crystal	space group	method	result
Ca2Rh2Tl3	C2/m	DFT (r2SCAN)	Ca 3d projected DOS at the Fermi level (states/eV per Ca atom) 0.18; Rh 4d projected DOS at the Fermi level (states/eV per Rh atom) 0.35; Tl 6s projected DOS at the Fermi level (states/eV per Tl atom) 0.049; Tl 6p projected DOS at the Fermi level (states/eV per Tl atom) 0.35
AlC4N2H4Br3	C2/c	r²SCAN+rVV10	elastic stiffness constant C44 5.1 GPa; elastic stiffness constant C55 22.8 GPa; elastic stiffness constant C66 7.8 GPa; elastic stiffness constant C15 9.7 GPa; elastic stiffness constant C25 -2.9 GPa; elastic stiffness constant C35 25.3 GPa
CsPuH2Cl8	P-1	r²SCAN+rVV10	mean Bader charge on cesium atoms 0.89 e; mean Bader charge on plutonium atoms 2.28 e; mean Bader charge on hydrogen atoms 0.35 e; mean Bader charge on chlorine atoms -0.48 e
TaRu3Si2	P4/mmm	DFT (r2SCAN)	intensity reflection coefficient at 450 nm 45 %; intensity reflection coefficient at 550 nm 47 %; intensity reflection coefficient at 633 nm 42 %; intensity reflection coefficient at 650 nm 40 %
Mg4Ir7As6	Im-3m	DFT (r2SCAN)	intensity reflection coefficient at 450 nm 40 %; intensity reflection coefficient at 550 nm 49 %; intensity reflection coefficient at 633 nm 50 %; intensity reflection coefficient at 650 nm 49 %
BaMnF5	P212121	r²SCAN+U	me* (DOS) 15 m_0; Nc at 300 K 1.5e+21 cm^-3; spacing of the two lowest conduction bands in the spin channel of the CBM 0.00 eV; energy offset to the CBM of the other spin channel 1.92 eV; effective mass of holes 5.1 m_0; density-of-states mass md* for holes 2.8 m_0
Ac2SeCl2	R-3m	r²SCAN+rVV10	formation energy from the elements -2.33 eV/atom
Ta2Ru3	I4/mmm	DFT (r2SCAN)	Ta 5d projected DOS at the Fermi level (states/eV per Ta atom) 0.28; Ru 4d projected DOS at the Fermi level (states/eV per Ru atom) 0.58
Gd2Cl5	P21/m	r²SCAN+rVV10	mean Bader charge on gadolinium atoms 1.84 e; mean Bader charge on chlorine atoms -0.74 e
LaMg2Zn2In2	R-3m	DFT (r2SCAN)	density of states at the Fermi level 0.24 per eV per atom
Sr2PtSn	P21/m	DFT (r2SCAN)	plasma frequency 1.93 eV; RMS Fermi velocity 4.47 ×10⁵ m/s; resistivity–mean free path product (ρλ) 65.3 ×10⁻¹⁶ Ω m²; minimum plasma frequency 0.87 eV; ωp,max 2.96 eV; ρλ along the most favorable axis 30.5 ×10⁻¹⁶ Ω m²
Y3Ag4Al2	C2/m	DFT (r2SCAN)	volume per atom 21.8 Å3/atom
YbCo2Ge2	I4/mmm	DFT (r2SCAN)	real dielectric function ε1(633 nm) -1.3; ε2 at 633 nm 13
Ca8AuGa2	C2/m	DFT (r2SCAN)	shear modulus 17.3 GPa; Young's modulus E 43.1 GPa; Poisson's ratio 0.25; ρ 3.25 g/cc; bulk modulus −V(∂P/∂V) 27.7 GPa; universal elastic anisotropy index 0.78
Ba2LuO4	I4/mmm	hybrid DFT (HSE06)	computed Eg^dir 0.34 eV
Ca5Rh2Zn5	C2/m	DFT (r2SCAN)	number of electrons in occupied 4d states per Rh atom 9.0; occupied Rh 4d band center relative to the Fermi level -2.00 eV; number of electrons in occupied 3d states per Zn atom 10; occupied Zn 3d band center relative to the Fermi level -7.32 eV